Simulation summary

## NbN (space group P-6m2), dissolved Rh, rich limits set by the pure elements or spontaneous vacancies, ignoring other compounds
RPBE on r²SCAN geometries results
remark: the same calculation in r2SCAN missed its lab check; this route is in doubt
activation energy for N-vacancy-mediated diffusion at equilibrium under Nb-rich conditions, referenced to the most stable site: 6.55 eV
equilibrium activation energy Q for diffusion via N vacancies in the N-rich limit, measured from its lowest-energy site: 12.28 eV

## NTa (space group P-6m2, No. 187), Pd impurity, rich limits set by the pure elements or spontaneous vacancies, ignoring other compounds
DFT-r2SCAN results
remark: this method missed its lab check; this route is in doubt
activation energy for N-vacancy-mediated diffusion at equilibrium under Ta-rich conditions, referenced to the most stable site: 9.13 eV
equilibrium activation energy Q for diffusion via N vacancies in the N-rich limit, measured from its lowest-energy site: 17.09 eV